Computed values

Crystal  Space group  Functional  Density of states within about 0.4 eV of the Fermi level [states/eV per atom]
tetragonal Ni7GeSb2P2  I4/mmm, no. 139  DFT-HSE06  0.304